DFT results

compound; system; functional; remark; result
gas-phase DEA reaction ZnH2 + e⁻ → ZnH + H⁻; -; r2SCAN-D4//ωB97X-D3(BJ); not checked against measurements; reaction threshold energy from thermochemistry at 0 K 2.59 eV
H_i defect in amorphous Ga-Zn oxide, cation ratio Ga:Zn = 2:1; E_F = E_CBM, μ = ½E(H2); r2SCAN; "a learned potential made the glass; not checked against measurements"; "site-to-site standard deviation of the formation energy in charge state +1 0.23 eV; site-to-site standard deviation of the formation energy in charge state -1 0.38 eV; SD over sites of the formation energy E_f in the -1 charge state (non-hydride configurations excluded at -1) 0.35 eV"
clean Ru(0001) surface; "reaction CH3O3S* → CH3O2S* + O* at a full inhibitor layer of methanesulfonic acid (bound by MeSO3H → CH3SO3* + ½ H2; 5.7 per nm²), simulation cell cross-section 1.57 nm²"; rev-vdW-DF2//r2SCAN+rVV10; "r2SCAN+rVV10 missed its lab check on layers' densities and losses; the products may lie far above their lowest places"; E_rxn, adsorbed final state 1.18 eV
baddeleyite-type HfO2; B_i defect, charge -2, spin 1/2, about C1 symmetry, nucleus: O with 1 B at 1.48 Å and 3 Hf at 2.08 to 2.24 Å, 1.48 Å from the atom with the most spin; DD-PBE0 on HSE06 geometries; this charge is never the stable one; "isotropic ¹⁷O HFCC -10.7 MHz; ¹⁷O anisotropic hfi parameter (A∥ − a)/2 -13.6 MHz; quadrupolar coupling constant χ of oxygen-17 -1.84 MHz; site spin magnetisation (Voronoi-cell integration) 0.085 electrons"